trigonal KNb2CS2 (space group P-3m1) by r2SCAN -> density 4.89 g/cm³, cohesive energy 5.65 eV/atom, states at Fermi level 0.213 per eV per atom